DFT results

Calculations on the etch reaction ZrF4(s) + 2 PMe3(g) → ZrF4(PMe3)2(g) of bulk ZrF4 [C2/c] with rev-vdW-DF2//r2SCAN+rVV10 (remark: only r2SCAN+rVV10 has a lab check's verdict) yield a ΔE_overall per atom removed of 0.48 eV.